Simulation summary

Formula & Space group & Method & Result \\
\hline
Rb3BP2 & C2/c, monoclinic & r²SCAN+rVV10 shifted to the HSE06 gap & n at 589 nm along the indicatrix axis 51° from the crystallographic c axis 2.02; refractive index for 589 nm light polarised parallel to the b-axis 2.02; index of refraction at 30° to the a-axis for a wavelength of 589 nm 2.91 \\
Fr2RbMoF6 & Fm-3m, cubic & r²SCAN+U shifted to the HSE06 gap & direct absorption onset at α = 10 μm⁻¹ 8.16 eV; direct absorption coefficient at 589 nm 0.00 per μm; ideal solar cell efficiency for a 0.5 μm thick absorber with direct absorption only 0.0 % \\
V3FeIr6 & P21/m, monoclinic & r2SCAN meta-GGA & net magnetization 0.10 μ_B/atom \\
U2SeS & R-3m & r2SCAN meta-GGA & interband ε2 at 0.5 eV 55; interband ε2 at 0.75 eV 51; interband ε2 at 1 eV 38; interband ε2 at 1.25 eV 29; interband ε2 at 1.5 eV 24; interband ε2 at 2 eV 13 \\
NaGdCu2F8 & I422, tetragonal & r2SCAN meta-GGA & site-projected magnetic moment of Gd 6.87 μ_B; site-projected magnetic moment of Cu -0.77 μ_B; site-projected magnetic moment of F -0.06 μ_B \\
potassium hexafluorocuprate(III) & P21/c, monoclinic & r2SCAN meta-GGA & electric field gradient Vzz at Cu 0.34 ×10²¹ V/m²; (Vxx − Vyy)/Vzz at the Cu site 0.41; magnitude of the Cu quadrupole coupling constant 1.81 MHz; highest Cu NQR frequency 0.928 MHz \\
Zn3InAlSe6 & R3 & r²SCAN+rVV10 & me* in the ab plane 0.20 m₀; electron effective mass along the c axis 0.17 m₀ \\
La3Al11 & Immm, orthorhombic & r2SCAN meta-GGA & mean Bader charge on lanthanum atoms 1.22 e; mean Bader charge on aluminum atoms -0.33 e \\
trimanganese tetraoxide & C2/m, monoclinic & r²SCAN+U & average Bader volume of Mn 9.3 Å3; average Bader volume of O 12.6 Å3 \\
Ca3GdSb3 & Cc, monoclinic & r²SCAN+rVV10 & distance between the nearest gadolinium and antimony atoms 3.09 angstrom; distance between the nearest calcium and antimony atoms 3.13 angstrom \\
Mg5AgAu6 & Immm & r2SCAN meta-GGA & plasma frequency ωp 7.44 eV; vF,rms 11.9 ×10⁵ m/s; ρ0 × λ 11.1 ×10⁻¹⁶ Ω m²; lowest free-carrier plasma energy 7.07 eV; max. plasma freq. 7.80 eV; ρλ product along the best axis 10.2 ×10⁻¹⁶ Ω m² \\
CaCu2O4 & I41/a & HSE06 hybrid DFT & computed energy gap 2.27 eV \\
Sr6PdBi2 & P-62m, hexagonal & r²SCAN+rVV10 & Js 0.023 T; spin polarization of the density of states at the Fermi level -61 % \\
Zr2Ni17 & R-3m & r2SCAN meta-GGA & plasma frequency ωp 3.09 eV; vF,rms 2.03 ×10⁵ m/s; ρ0 × λ 13.2 ×10⁻¹⁶ Ω m²; lowest free-carrier plasma energy 3.07 eV; max. plasma freq. 3.10 eV; ρλ product along the best axis 13.1 ×10⁻¹⁶ Ω m² \\
VNiIr2 & P4/mmm, tetragonal & r2SCAN meta-GGA & vanadium 3d density of states at the Fermi energy per eV per vanadium atom 0.97; nickel 3d density of states at the Fermi energy per eV per nickel atom 0.87; iridium 5d density of states at the Fermi energy per eV per iridium atom 0.78 \\
U2Co3Ge & P63/mmc, hexagonal & r2SCAN meta-GGA & interband ε2 at 3 eV 22; interband ε2 at 5 eV 11 \\